* Sr3As4 (Fdd2): DFT-PBEsol hole effective mass (harmonic mean over directions) 0.900 m₀
* Si3Ge2Sn (P3m1), uniaxially strained by +0.5% along [0001]: DFT-PBE mean strain normal to the load axis -0.094 %
* CdSnSb2 (I-42d): PET-OMAD-S (machine-learned potential) elastic tensor component C44 27.68 GPa, Poisson's ratio (Hill) 0.296, isotropic aggregate V_P 3.562 km/s, S-wave velocity of the polycrystalline material 1.919 km/s, elastic Debye temperature θ_D 196.4 K
* CoAl2 (P-3m1), 8 GPa: DFT-PBEsol wavenumber of the lowest-lying optical phonon at the Brillouin zone centre (negative if imaginary) 187.8 cm^-1
* VOCl, 2D slab, in-plane ε_xx = ε_yy = -2%: DFT-r2SCAN net magnetic moment μ 0.67 μB per atom
* Mg7Li (P-6m2), under biaxial strain of -1% in the (0001) plane: DFT-PBEsol unit-cell parameter a 6.270 angstrom, c-axis lattice parameter 5.078 angstrom, crystallographic density D_x 1.701 g/cm³, average nearest-neighbor distance ⟨d_NN⟩ 3.110 angstrom, minimum first-shell coordination distance d_min of Li 3.106 angstrom, maximum distance from Li to its first-shell neighbors 3.135 angstrom
* RuIrCo (P3m1), -1.5% biaxial strain in the (0001) plane: DFT-PBEsol N(E) within ~0.4 eV of E_F 1.171 states/eV per atom, largest single-site spin moment (m_max) 1.260 Bohr magnetons, elastic strain energy 14.43 meV atom⁻¹, mean in-plane normal stress in the tension-positive convention -12.38 GPa
* Sr6GaN5 (P6_3/mcm): HSE06@PBE calculated smallest valence-to-conduction band gap at the same k-point 1.256 eV